First-principles data

formula; space group; case; theory; remark; result
YPd2Sn; -; (110) film, about 7 Å thick, with Au for the outermost Pd; DFT (LDA); -; density of states within about 0.2 eV of the Fermi level 0.449 states/eV per atom
V5Cr4Zn; P4/mmm; -; DFT-HSE06; -; computed band gap 0.00 eV
Ta₃Nb₃Co₇; R3m; tungsten at the tantalum position (W_Ta) (16-fold site), 1 in every 12 substituted; SevenNet-0 (machine-learned potential); -; substitution energy 0.27 eV
HfNiGa; P-62m; (10-10)-oriented surface, 5.9 Å thick film; DFT-HSE06; doubtful: it includes the strain energy of another functional's geometry; surface energy 2.40 J/m2